[r2SCAN+U] NaCoMnCl6 (C2/c): electric field gradient Vzz at Na = -0.78 ×10²¹ V/m², quadrupole asymmetry parameter for sodium = 0.29, Na quadrupolar coupling magnitude = 1.97 MHz, highest Na NQR frequency = 0.998 MHz, electric field gradient Vzz at Co = 7.72 ×10²¹ V/m², quadrupole asymmetry parameter for cobalt = 0.76
[r²SCAN] tetragonal C1 Gd2 Ge2 Sc2 (I4/mmm): electric field gradient Vzz at C = 0.88 ×10²¹ V/m², quadrupole asymmetry parameter for carbon = 0.01
[r2SCAN+U] RaMnF4 (Cmc21): electric field gradient Vzz at Ra = 29.1 ×10²¹ V/m², quadrupole asymmetry parameter for radium = 0.26, electric field gradient Vzz at Mn = 2.26 ×10²¹ V/m², quadrupole asymmetry parameter for manganese = 0.73, Mn quadrupolar coupling magnitude = 18.0 MHz, highest Mn NQR frequency = 4.98 MHz
[r²SCAN] orthorhombic Fe5 Mg1 Rh6 (Immm): electric field gradient Vzz at Mg = -0.12 ×10²¹ V/m², quadrupole asymmetry parameter for magnesium = 0.32, Mg quadrupolar coupling magnitude = 0.563 MHz, highest Mg NQR frequency = 0.166 MHz
[r²SCAN] triclinic Bi1 Ga6 In12 (P-1): electric field gradient Vzz at Bi = 33.7 ×10²¹ V/m², quadrupole asymmetry parameter for bismuth = 0.40, Bi quadrupolar coupling magnitude = 344 MHz, highest Bi NQR frequency = 56.5 MHz
[r2SCAN+U+rVV10] monoclinic Al1 Cl8 Fe2 (C2/m): electric field gradient Vzz at Fe = 6.03 ×10²¹ V/m², quadrupole asymmetry parameter for iron = 0.46, electric field gradient Vzz at Al = 1.10 ×10²¹ V/m², quadrupole asymmetry parameter for aluminum = 0.16, Al quadrupolar coupling magnitude = 3.91 MHz, highest Al NQR frequency = 1.17 MHz
[r²SCAN] orthorhombic ordered Sr0.5Ca0.5Cu2 (Immm): electric field gradient Vzz at Sr = -3.19 ×10²¹ V/m², quadrupole asymmetry parameter for strontium = 0.16, Sr quadrupolar coupling magnitude = 23.6 MHz, highest Sr NQR frequency = 3.92 MHz, electric field gradient Vzz at Ca = -1.22 ×10²¹ V/m², quadrupole asymmetry parameter for calcium = 0.24
[r²SCAN] triclinic Al2 Fe1 S1 Se3 (P1): electric field gradient Vzz at Fe = 13.5 ×10²¹ V/m², quadrupole asymmetry parameter for iron = 0.95, electric field gradient Vzz at S = -6.96 ×10²¹ V/m², quadrupole asymmetry parameter for sulfur = 0.50, S quadrupolar coupling magnitude = 11.7 MHz, highest S NQR frequency = 6.08 MHz
[r²SCAN] orthorhombic Ga2 Ir1 Sc1 (Cmcm): electric field gradient Vzz at Sc = -4.37 ×10²¹ V/m², quadrupole asymmetry parameter for scandium = 0.74, Sc quadrupolar coupling magnitude = 23.2 MHz, highest Sc NQR frequency = 4.69 MHz, electric field gradient Vzz at Ga = 4.98 ×10²¹ V/m², quadrupole asymmetry parameter for gallium = 0.09
[r²SCAN] D022 TaAl3 (I4/mmm): electric field gradient Vzz at Ta = -22.9 ×10²¹ V/m², quadrupole asymmetry parameter for tantalum = 0.00, Ta quadrupolar coupling magnitude = 1759 MHz, highest Ta NQR frequency = 377 MHz
[r²SCAN] tetragonal As3 La2 Ni1 Pt4 (P-4m2): electric field gradient Vzz at La = -2.86 ×10²¹ V/m², quadrupole asymmetry parameter for lanthanum = 0.90, La quadrupolar coupling magnitude = 14.2 MHz, highest La NQR frequency = 2.79 MHz, electric field gradient Vzz at Ni = -2.39 ×10²¹ V/m², quadrupole asymmetry parameter for nickel = 0.00
[r2SCAN+U+rVV10] Cu3Mg(OH)6Cl2 (P-3m1): electric field gradient Vzz at H = 3.89 ×10²¹ V/m², quadrupole asymmetry parameter for hydrogen = 0.01, H quadrupolar coupling magnitude = 0.269 MHz, highest H NQR frequency = 0.202 MHz, electric field gradient Vzz at Cl = 3.92 ×10²¹ V/m², quadrupole asymmetry parameter for chlorine = 0.00